Simulation summary

Compound, Symmetry, Functional, Maximum static SHG coefficient for parallel polarizations [pm/V], Static powder d_eff [pm/V]
ordered BiOBr0.5Cl0.5, P4mm, "r2SCAN, static, by perturbation theory", 10.43, 4.90
Ba2Si5N8, Pmn21, "r2SCAN, static, by perturbation theory", 2.77, 1.931
C4H7AsO2S2, Fdd2, "r2SCAN, static, by perturbation theory", 2.33, 1.69
Cs3LuI6, C2, "r2SCAN, static, by perturbation theory", 0.76, 0.53
ScInS3, Cmc21, "r2SCAN, static, by perturbation theory", 17.37, 12.20